First-principles data

| Crystal | Symmetry | Theory | DOS near EF (about ±0.4 eV) [states/eV per atom] |
|---|---|---|---|
| hexagonal Mg4IrPtSi2 | P-6m2 | PBEsol | 0.185 |